Computed values

When bis(ethylcyclopentadienyl)ruthenium adsorbed on a full inhibitor layer of aniline (bound by aniline → C6H6N* + H*; 1.7 per nm²) on amorphous HfO2 with no terminating surface groups (1.19 nm² cell) is calculated with transition-state theory on optB88-vdW//r²SCAN+rVV10 (remark: not checked against measurements; crowded by its periodic images; one patch of a glass that a learned potential made; with estimated vibrations), the molecular desorption activation energy from the local Arrhenius slope at 250 °C is 1.09 eV, the log10(k_des/s⁻¹) for molecular desorption at 150 °C is 5.2, the log10(k_des/s⁻¹) for molecular desorption at 250 °C is 7.7 and the log10(k_des/s⁻¹) for molecular desorption at 350 °C is 9.4.
When WOCl4 adsorbed on a full inhibitor layer of butanethiol (bound by BuSH → C4H9S* + ½ H2; 5.6 per nm²), less one molecule per cell, on bare TiN(100) surface (1.78 nm² cell) is calculated with transition-state theory on r²SCAN+rVV10 (remark: not checked against measurements; it binds more strongly between the inhibitors; rates may be too high at low temperature; the adsorbed precursor is ionized, so this holds only at about one per cell; the reference layer relaxed to a lower form; with estimated vibrations), the molecular desorption activation energy from the local Arrhenius slope at 400 °C is 0.82 eV, the log10 of the attempt frequency for molecular desorption in s⁻¹ at 400 °C is 16.7, the log10(k_des/s⁻¹) for molecular desorption at 250 °C is 8.8, the log10(k_des/s⁻¹) for molecular desorption at 400 °C is 10.6 and the log10(k_des/s⁻¹) for molecular desorption at 550 °C is 11.7.
We ran transition-state theory on optB88-vdW//r²SCAN+rVV10 on WOCl4 adsorbed on a full inhibitor layer of aniline (bound by aniline → C6H6N* + ½ H2; 2.7 per nm²), less one molecule per cell, on bare W(110) (1.48 nm² cell) (remark: not checked against measurements; with estimated vibrations) and found that its molecular desorption activation energy from the local Arrhenius slope at 400 °C is 4.35 eV, its log10(k_des/s⁻¹) for molecular desorption at 250 °C is -24.2, its log10(k_des/s⁻¹) for molecular desorption at 400 °C is -14.9 and its log10(k_des/s⁻¹) for molecular desorption at 550 °C is -8.9.
When MoCl5 adsorbed on a full inhibitor layer of phenol (bound by phenol + OH* → C6H5O* + H2O; 4.1 per nm²), less one molecule per cell, on a-SiO2 with a surface OH coverage of 4.1 per nm² (1.45 nm² cell) is calculated with transition-state theory on optB88-vdW//r²SCAN+rVV10 (remark: not checked against measurements; one patch of a glass that a learned potential made; the slab has a lower form; with estimated vibrations), the molecular desorption activation energy from the local Arrhenius slope at 400 °C is 0.73 eV, the log10(k_des/s⁻¹) for molecular desorption at 250 °C is 9.5, the log10(k_des/s⁻¹) for molecular desorption at 400 °C is 11.1 and the log10(k_des/s⁻¹) for molecular desorption at 550 °C is 12.1.